First-principles data

| formula | case | functional | remark | result |
|---|---|---|---|---|
| amorphous In-Ga-Zn oxide (In:Ga:Zn = 2:1:3) | Zn atom (neighbours O at 1.92, 1.94 and 2.00 Å; nearest metal Ga at 2.86 Å; 3.33 Å from the defect) at an O vacancy holding one H (charge 0; as H on metal; the missing O was bonded to 1 In and 3 Zn; nearest metals Zn at 1.9 Å, Zn at 2.2 Å, In at 2.2 Å, Zn at 2.4 Å and Zn at 3.2 Å) | LAK on r2SCAN geometries | a learned potential made the glass; it may ionize in a larger cell; this form is never the stable one in HSE06 | s-channel spin population in the atom's projector augmented-wave sphere 0.016 electrons; α minus β p-electron population in the atom's PAW sphere 0.029 electrons; l = 2 spin population in the atom's PAW augmentation sphere 0.018 electrons |
| polar orthorhombic HfO2 (space group 29) with cation-site Bi at 6.25% and compensating O vacancies on 1.56% of the O sublattice | zero external stress, one Hf30Bi2O63 SQS supercell, one domain, index 1 for the long axis and 3 for the polar axis, pointing along P relative to fluorite | r2SCAN meta-GGA | not checked against measurements | piezoelectric charge constant d33 -1.3 pm/V; piezoelectric charge constant d31 -4.8 pm/V; piezoelectric charge constant d32 -2.0 pm/V; piezoelectric charge constant d15 -4.7 pm/V; piezoelectric charge constant d24 6.2 pm/V; d33,f of a substrate-clamped film along the c axis -3.27 pm/V |